{"formula": "bare non-crystalline HfO2", "case": "surface Hf atom (bonded to 5 O, and to Cl of the adsorbate; 1.9 Å below the adsorbate-free surface's top heavy atom) beside reacted HfCl4 (split into Cl3Hf (on Hf and O) and Cl (on Hf)), coverage 0.84 per nm²", "xc": "HSE06 ΔSCF on r2SCAN+rVV10 geometries", "remark": "its lab check passed, but had no case like this; one small patch, and a learned potential made the glass; its calibration, in a metal, may not carry over; other products may be lower; less sure for a transition metal in a compound", "Hf 4f7/2 core-level binding energy (CLBE, from the surface's pre-adsorption vacuum level, aligned to one measured peak) [eV]": 21.61}
{"formula": "hydroxylated monoclinic ZrO2(-111), with 4.5 bridging OH per nm²", "case": "Hf atom (in C6H17HfN2O; bonded to 2 N and O, and to 2 O of the surface) of the adsorbed product of the step O-Hf(NEtMe)3* + H2O → O-Hf(NEtMe)2(OH)* + HNEtMe (earlier: Hf(NEtMe)4 binds at O-H and loses NEtMe as HNEtMe), coverage 0.75 per nm²", "xc": "HSE06 ΔSCF on r2SCAN+rVV10 geometries", "remark": "its lab check passed, but had no case like this; its calibration, in a metal, may not carry over; the product may have lower forms; less sure for a transition metal in a compound", "Hf 4f7/2 core-level binding energy (CLBE, from the surface's pre-adsorption vacuum level, aligned to one measured peak) [eV]": 20.30}